Simulation summary

According to r2SCAN+rVV10, Hf3Mn2Ag (P4/mmm) (at 15 GPa) has an atomic volume of 15.4 A^3/atom.

At the MACE-MPA-0 (machine-learned potential) level, F6 Fe1 Ni1 (No. 148) (remark: doubtful: it relaxed to a cell whose proportions differ from the given one's by over 8%) shows an atomic volume of 14.4 A^3/atom.

According to DFT-PBEsol, ZrCo6Pb4Si2 (P-6m2) has an atomic volume of 15.2 A^3/atom.

According to hybrid DFT (HSE06), Au2 Be1 Ge1 O4 (No. 82) has an atomic volume of 12.0 A^3/atom.

At the DFT-PBEsol level, Co2 Pt1 (No. 12) (parallel spins) shows an atomic volume of 12.3 A^3/atom.

At the DFT-PBEsol level, Ag1 Cu4 (No. 87) shows an atomic volume of 12.5 A^3/atom.

At the GFN1-xTB (tight binding) level, Pd7Al (P-1) shows an atomic volume of 15.4 A^3/atom.

At the r2SCAN+D3(BJ) level, C5H8NO3PTe (No. 14) shows an atomic volume of 11.4 A^3/atom.

According to PET-OMAD-S (machine-learned potential), Cd2 S1 Te1 (No. 160) has an atomic volume of 29.2 A^3/atom.

At the DFT-PBEsol level, Co1 Rh1 Ru1 (No. 25) shows an atomic volume of 12.5 A^3/atom.

At the Stillinger-Weber (force field) level, Cd2HgS2Te (Imm2) shows an atomic volume of 27.5 A^3/atom.

At the DFT-PBEsol level, Ge3 Sn1 (No. 225) shows an atomic volume of 20.2 A^3/atom.